Calculated properties

| formula | symmetry | functional | result |
|---|---|---|---|
| Hf2NbRu5B2 | P4/mbm | r²SCAN | interband contribution to ε<sub>2</sub> at 3 eV 27; interband contribution to ε<sub>2</sub> at 5 eV 15 |
| Ni<sub>2</sub>NbAl | P6<sub>3</sub>/mmc | r²SCAN | interband contribution to ε<sub>2</sub> at 0.5 eV 18; interband contribution to ε<sub>2</sub> at 0.75 eV 25; interband contribution to ε<sub>2</sub> at 1 eV 31; interband contribution to ε<sub>2</sub> at 1.25 eV 19; interband contribution to ε<sub>2</sub> at 1.5 eV 14; interband contribution to ε<sub>2</sub> at 2 eV 36 |
| Sc<sub>3</sub>NiRu<sub>2</sub> | Cmmm | r²SCAN | interband contribution to ε<sub>2</sub> at 0.5 eV 57; interband contribution to ε<sub>2</sub> at 0.75 eV 40; interband contribution to ε<sub>2</sub> at 1 eV 35; interband contribution to ε<sub>2</sub> at 1.25 eV 17; interband contribution to ε<sub>2</sub> at 1.5 eV 13; interband contribution to ε<sub>2</sub> at 2 eV 12 |
| Y3Sc2Ag3 | Immm | r²SCAN | interband contribution to ε<sub>2</sub> at 3 eV 6.5; interband contribution to ε<sub>2</sub> at 5 eV 4.7 |
| MgCu<sub>4</sub>ZnIn<sub>2</sub> | P4/mmm | r²SCAN | interband contribution to ε<sub>2</sub> at 0.5 eV 29; interband contribution to ε<sub>2</sub> at 0.75 eV 11; interband contribution to ε<sub>2</sub> at 1 eV 5.1; interband contribution to ε<sub>2</sub> at 1.25 eV 7.8; interband contribution to ε<sub>2</sub> at 1.5 eV 19; interband contribution to ε<sub>2</sub> at 2 eV 28 |
| Pd<sub>2</sub>PtZn | P4/mmm | r²SCAN | interband contribution to ε<sub>2</sub> at 3 eV 11; interband contribution to ε<sub>2</sub> at 5 eV 6.2 |
| Ca3Pt2Bi3 | Cmcm | r²SCAN+rVV10 | interband contribution to ε<sub>2</sub> at 3 eV 12; interband contribution to ε<sub>2</sub> at 5 eV 8.1 |
| Sc<sub>8</sub>GaS<sub>4</sub> | I4/m | r²SCAN | interband contribution to ε<sub>2</sub> at 0.5 eV 45; interband contribution to ε<sub>2</sub> at 0.75 eV 50; interband contribution to ε<sub>2</sub> at 1 eV 32; interband contribution to ε<sub>2</sub> at 1.25 eV 24; interband contribution to ε<sub>2</sub> at 1.5 eV 16; interband contribution to ε<sub>2</sub> at 2 eV 13 |
| LaAu<sub>6</sub>Zn<sub>6</sub> | Immm | r²SCAN | interband contribution to ε<sub>2</sub> at 0.5 eV 130; interband contribution to ε<sub>2</sub> at 0.75 eV 86; interband contribution to ε<sub>2</sub> at 1 eV 55; interband contribution to ε<sub>2</sub> at 1.25 eV 33; interband contribution to ε<sub>2</sub> at 1.5 eV 26; interband contribution to ε<sub>2</sub> at 2 eV 21 |
| CuZn<sub>2</sub>Ga<sub>8</sub> | C2/m | r²SCAN | interband contribution to ε<sub>2</sub> at 3 eV 14; interband contribution to ε<sub>2</sub> at 5 eV 3.3 |
| LaZrGa<sub>3</sub> | Cmcm | r²SCAN | interband contribution to ε<sub>2</sub> at 0.5 eV 31; interband contribution to ε<sub>2</sub> at 0.75 eV 27; interband contribution to ε<sub>2</sub> at 1 eV 24; interband contribution to ε<sub>2</sub> at 1.25 eV 22; interband contribution to ε<sub>2</sub> at 1.5 eV 22; interband contribution to ε<sub>2</sub> at 2 eV 18 |
| Y4Pd12Al | Im-3m | r²SCAN | interband contribution to ε<sub>2</sub> at 0.5 eV 18; interband contribution to ε<sub>2</sub> at 0.75 eV 13; interband contribution to ε<sub>2</sub> at 1 eV 26; interband contribution to ε<sub>2</sub> at 1.25 eV 30; interband contribution to ε<sub>2</sub> at 1.5 eV 37; interband contribution to ε<sub>2</sub> at 2 eV 26 |
| Fr<sub>2</sub>TlF<sub>4</sub> | I4/mmm | r²SCAN | interband contribution to ε<sub>2</sub> at 0.5 eV 0.00; interband contribution to ε<sub>2</sub> at 0.75 eV 0.00; interband contribution to ε<sub>2</sub> at 1 eV 0.00; interband contribution to ε<sub>2</sub> at 1.25 eV 0.00; interband contribution to ε<sub>2</sub> at 1.5 eV 0.00; interband contribution to ε<sub>2</sub> at 2 eV 0.00 |
| Y3Au2Ga3 | Cmcm | r²SCAN | interband contribution to ε<sub>2</sub> at 3 eV 10; interband contribution to ε<sub>2</sub> at 5 eV 8.8 |
| LaHfIr<sub>2</sub>Zn | I-4m2 | r²SCAN | interband contribution to ε<sub>2</sub> at 3 eV 15; interband contribution to ε<sub>2</sub> at 5 eV 8.2 |
| LaAu<sub>9</sub>Sn<sub>2</sub> | R-3m | r²SCAN | interband contribution to ε<sub>2</sub> at 3 eV 13; interband contribution to ε<sub>2</sub> at 5 eV 6.8 |